rutile-type ZrO2; rev-vdW-DF2; heat of formation: -3.57 eV/atom [measured: ZrO2 (monoclinic, P21/c): formation enthalpy -1080 kJ/mol, or -3.73 eV/atom (298 K)]
barium palladium antimonide BaPd2Sb2 (space group I4/mmm); r2SCAN, for the best-conducting or the mean polarisation; lowest plasmon resonance energy (max-conductivity or avg. polarization): 11.37 eV
rubidium lithium gallium fluoride Rb2LiGaF6 (space group R-3m), temperature: 300; Boltzmann equation in PET-MAD, on a structure that the potential relaxed and DFT didn't; coherence (tunnelling) conductivity normalised to total κL at 300 K (BTE, MLIP force constants): 27 %; MLIP-BTE ratio of four-phonon to total scattering for heat-conducting modes at T = 300 K: 14 %; Λ50 at 300 K (phonon BTE, MLIP): 11.0 nm
scheelite-type AgReO4; G0W0 with spin-orbit coupling; calculated band-gap energy: 4.06 eV
Li15(N3)Te7 (space group Cm); HSE06; calculated band-gap energy: 2.97 eV
Bi2Se3 (space group Fddd); r2SCAN+rVV10; mass density: 7.08 g cm⁻³; E_compound − E_competing phases: 26 meV atom⁻¹; energy of cohesion: 3.05 eV/atom [measured: Bi2Se3 (R-3m): density 7.27 g/cm³ (solid at its melting point), cohesive energy 2.62 eV per atom (heats of formation)]
Na-Pb-Bi compound NaPbBi2 (space group P4/mmm); PBEsol, at 300 K with vibrations; atomic volume at 300 K with phonon contributions (PBEsol): 29.88 Å3/atom
rubidium gold telluride RbAuTe (space group Pmma); r2SCAN (remark: without LO-TO splitting); maximum zone-center phonon frequency (no LO-TO splitting): 192 cm-1
potassium zirconium selenide K2ZrSe3 (space group C2/m); r2SCAN; heat of formation: -1.51 eV/atom
Ti-Re-Ga compound Ti4ReGa3 (space group I4/mcm); PBE; calculated band-gap energy: 0.00 eV
strontium lanthanum chromium sulfide SrLaCrS4 (space group I4mm); r2SCAN+rVV10 (remark: or more); electron effective mass in the heaviest direction: 50 m_0
cubic BaNbO3; PBE0; mass density: 6.80 g cm⁻³